Simulation summary

gaseous CrCp2 by r2SCAN-D4//PBE0-D3(BJ) (remark: a ground state's spin is unsure) -> energy of the quintet relative to the triplet 48.2 kJ/mol, energy of the broken-symmetry singlet relative to the triplet 49.0 kJ/mol
gaseous Co(CH3N(CH3)CH2CHN(CH3)CH3)Cl2 by r2SCAN-D4//ωB97X-D3(BJ) (remark: spin-contaminated) -> energy of the quintet relative to the triplet 43.1 kJ/mol
gaseous CoF by r2SCAN-D4//PBE0-D3(BJ) -> energy of the quintet relative to the triplet 18.8 kJ/mol
gaseous Co(dmap)3, dmap: 1-dimethylamino-2-propoxo by r2SCAN-D4//PBE0-D3(BJ) (remark: a ground state's spin is unsure) -> energy of the quintet relative to the triplet 4.6 kJ/mol, energy of the broken-symmetry singlet relative to the triplet 10.2 kJ/mol